First-principles data

SnGa2CdAs4 (#121) / r2SCAN+rVV10 / shear elastic modulus: 34 GPa / elastic modulus (E): 87 GPa